Computed values

* BaHgGeSe<sub>4</sub> in Ama2: r2SCAN+rVV10 net spin moment 0.0 μB/atom
* ThRuTe in F-43m: r2SCAN net spin moment 0.0 μB/atom
* Cs<sub>2</sub>CdVBr<sub>6</sub> in Fm-3m: r2SCAN+U+rVV10 net spin moment 0.0 μB/atom
* Ac3Al2S7 in P63: r2SCAN net spin moment 0.0 μB/atom
* Hg2ZnI2Br4 in C222: r2SCAN+rVV10 net spin moment 0.0 μB/atom
* Pt4Cd3Ge5 in P-43m: PBEsol net spin moment 0.0 μB/atom
* LiIr in P-6m2: r2SCAN net spin moment 0.0 μB/atom
* MgPd<sub>2</sub>Al in Fm-3m: r2SCAN net spin moment 0.0 μB/atom
* LiCa<sub>2</sub>N in P-3m1: r2SCAN net spin moment 0.0 μB/atom
* LiTlO<sub>2</sub> in R-3m: r2SCAN net spin moment 0.0 μB/atom
* KLu2Zn4Ge2 in P-3m1: r2SCAN net spin moment 0.0 μB/atom
* HgBr2 in P-3m1: r2SCAN+D4 net spin moment 0.0 μB/atom
* CaPdSi3 in I4mm: r2SCAN net spin moment 0.0 μB/atom
* Lu<sub>3</sub>ScPb<sub>2</sub>Te<sub>2</sub> in R-3m: r2SCAN net spin moment 0.0 μB/atom
* ordered Ga<sub>0.5</sub>Al<sub>0.5</sub>F<sub>2</sub> in P4/mmm: r2SCAN+D4 net spin moment 0.0 μB/atom
* Ti2AlN in P63/mmc: r2SCAN+rVV10 net spin moment 0.0 μB/atom
* CsSnI2Cl in Pnma: r2SCAN+rVV10 net spin moment 0.0 μB/atom
* SnI<sub>2</sub>·2H<sub>2</sub>O in Fmm2: rev-vdW-DF2 net spin moment 0.0 μB/atom
* CsScTe<sub>2</sub> in R-3m: r2SCAN+rVV10 net spin moment 0.0 μB/atom
* HClO in Cmc21: r2SCAN+rVV10 net spin moment 0.0 μB/atom
* TlGe<sub>2</sub>I<sub>5</sub> in I4/mcm: r2SCAN net spin moment 0.0 μB/atom
* LiCa<sub>4</sub>B<sub>3</sub>N<sub>6</sub> in Im-3m: r2SCAN net spin moment 0.0 μB/atom
* AgBi(CO<sub>3</sub>)<sub>2</sub> in R-3: r2SCAN net spin moment 0.0 μB/atom
* Zr2TcH2 in I4/mmm: r2SCAN net spin moment 0.0 μB/atom